Calculated properties

crystal & case & theory & remark & result \\
\hline
amorphous TiO2 with 4.1 OH per nm², carrying the product of Mo(C6H6)2 → Mo(C6H6)* + C6H6 & reaction Mo(C6H6)* + H2 → Mo(H2)* + C6H6 (with the co-reactant's H-H bond parted), 1.46 nm² cell & optB88-vdW//r2SCAN+rVV10 & not checked against measurements; one patch of a glass that a learned potential made; the precursor's own reaction is doubtful & reaction energy (from the separated reactants to the separated products) 1.30 eV \\
amorphous Al2O3 with 7.2 OH per 100 Å² of surface & reaction C4H7O2* + H2 → nPrCOOH + H* at a full inhibitor layer of butanoic acid (bound by nPrCOOH + OH* → C4H7O2* + H2O; 4.5 per nm²), 1.11 nm² surface unit cell, gas-phase pressure of 10 Pa & transition-state theory on r2SCAN+rVV10 & this method missed its lab check on layers' densities and losses; a higher saddle may lie on the way; one patch of a glass that a learned potential made; the loss may only thin the layer; the reference surface relaxed to a lower form; the slab has a lower form & log10 of the net rate per site in s⁻¹, ignoring competing reactions (150 °C) -19.6; log10 of the net rate per site in s⁻¹, ignoring competing reactions (250 °C) -15.3; log10 of the net rate per site in s⁻¹, ignoring competing reactions (350 °C) -12.4; log10 of the net rate per site in s⁻¹, ignoring competing reactions (450 °C) -10.3 \\
clean tungsten (110) surface & tetrakis(dimethylamido)hafnium adsorbed on a full inhibitor layer of benzenethiol (bound by PhSH → C6H5S* + ½ H2; 2.0 per nm²), A = 1.48 nm² per cell & r2SCAN+rVV10 & not checked against measurements & molecular adsorption energy (negative if bound) -0.89 eV \\
bare Ru(0001) & reaction Hf(MeCp)2Me2 → C14H19Hf* + H* (by C-H scission; Hf(MeCp)2Me2 = dimethylbis(methylcyclopentadienyl)hafnium) at a full inhibitor layer of aniline (bound by aniline → C6H6N* + ½ H2; 1.9 per nm²), 1.57 nm² cell & r2SCAN+rVV10 & - & Bader charge of the reacting Ru atom at the transition state 0.07 e; Bader charge of the reacting C atom at the transition state -0.27 e; Bader charge of the reacting H atom at the transition state 0.00 e \\
clean copper (111) surface & reaction Mn(iPr-amd)2 → C16H33MnN4* + H* (by C-H scission; Mn(iPr-amd)2 = bis(N,N'-diisopropylacetamidinato)manganese), A = 1.48 nm² per cell & rev-vdW-DF2//r2SCAN+rVV10 & r2SCAN+rVV10 missed its lab check on barriers; crowded by its periodic images; the adsorbed molecule has a nearly broken bond & activation barrier (from the adsorbed state) 1.11 eV \\
bare Mo(110) & MoF6 adsorbed on a full inhibitor layer of pyridine (bound by pyridine → C5H4N* + ½ H2; 4.6 per nm²), 1.54 nm² cell, gas at 10 Pa & transition-state theory on optB88-vdW//r2SCAN+rVV10 & not checked against measurements; each molecule is taken to wait as the bound ion; the adsorbed precursor is ionized, so this holds only at about one per cell; with estimated vibrations & log10 of the equilibrium fractional coverage by the intact molecule, ignoring reactions (400 °C) 0.0 \\
clean (100)-oriented TiN surface & dicarbonyl(cyclopentadienyl)(ethyl)ruthenium adsorbed on a full inhibitor layer of acetylacetone (enol) (bound by Hacac → C5H7O2* + ½ H2; 3.4 per nm²), 1.78 nm² surface unit cell, gas-phase pressure of 10 Pa & transition-state theory on r2SCAN+rVV10 & not checked against measurements; its electronic state is in doubt; with estimated vibrations & log10 of the equilibrium fractional coverage by the intact molecule, ignoring reactions (250 °C) -9.7 \\
amorphous HfO2 with 6.7 OH per 100 Å² of surface & reaction O-H* + HfCp(OMe)3 → O-Hf(C5H5)(OMe)2* + MeOH (HfCp(OMe)3 = (cyclopentadienyl)trimethoxohafnium) at a full inhibitor layer of aniline (bound by aniline + OH* → C6H6N* + H2O; 4.2 per nm²), A = 1.19 nm² per cell & optB88-vdW//r2SCAN+rVV10 & not checked against measurements; a surface atom is drawn up, over an unknown barrier; an unconfirmed saddle; one patch of a glass that a learned potential made & transition-state energy (relative to the separated reactants) 1.21 eV; activation barrier (from the adsorbed state) 2.06 eV; shift of the transition-state energy by the inhibitor (inhibited less uninhibited surface, each at its best site) 3.07 eV \\
hydroxylated monoclinic ZrO2(-111) facet bearing 4.5 bridging OH groups per square nanometer & reaction [C2H5O]* + Ru(tmm)(CO)3 → [C2H5O]Ru(tmm)(CO)2* + CO (Ru(tmm)(CO)3 = tricarbonyl(trimethylenemethane)ruthenium) at a full inhibitor layer of ethanol (bound by EtOH + OH* → C2H5O* + H2O; 4.5 per nm²), 1.33 nm² surface unit cell, gas-phase pressure of 10 Pa & transition-state theory on HSE06-D3(BJ)//r2SCAN+rVV10 & not checked against measurements; an unconfirmed saddle; with estimated vibrations & log10 of the net rate per site in s⁻¹, ignoring competing reactions (150 °C) -21.7; log10 of the net rate per site in s⁻¹, ignoring competing reactions (250 °C) -17.7; log10 of the net rate per site in s⁻¹, ignoring competing reactions (350 °C) -15.0 \\
disordered RuO2 adlayer on Ru(0001) with surface OH coverage of 3.8 per nm² (model of native RuOx on Ru) & reaction hexyne → C6H10* (in which the surface's O-H bond parts; hexyne = 3-hexyne), 1.57 nm² surface unit cell, gas-phase pressure of 10 Pa & transition-state theory on rev-vdW-DF2//r2SCAN+rVV10 & this method missed its lab check on sticking probabilities; its electronic state is in doubt; one patch of a glass that a learned potential made; the saddle covers only part of the step & Arrhenius activation energy of the reaction from the adsorbed state (250 °C) 0.78 eV; log10 of the rate constant of the reaction from the adsorbed state in s⁻¹ (250 °C) 6.3; log10 of the reverse rate constant in s⁻¹ (250 °C) -12.4; log10 of the reaction probability per collision (250 °C) -3.8 \\
clean Cu(111) compared with amorphous SiO2 with an OH density of 4.1 nm⁻² & initial uptake of (cyclopentadienyl)trimethoxohafnium with no inhibitor, precursor partial pressure 10 Pa & transition-state theory on r2SCAN+rVV10 (no better than guessing on published processes) & this method missed its lab check on sticking probabilities; first steps on ideal surfaces, not a film's selectivity; one patch of a glass that a learned potential made; the slab has a lower form; this approach missed its lab check on selectivity & log10 of the uptake rate on Cu(111) over that on SiO2 (150 °C) -1.2 \\
amorphous SiO2 with 4.1 OH per nm², carrying the product of O-H* + Mo(MeCp)(CO)2(NO) → O-Mo(CO)2(NO)* + MeCpH & H2 adsorbed, A = 1.45 nm² per cell & rev-vdW-DF2//r2SCAN+rVV10 & not checked against measurements; one patch of a glass that a learned potential made; the slab has a lower form & molecular adsorption energy (negative if bound) -0.26 eV \\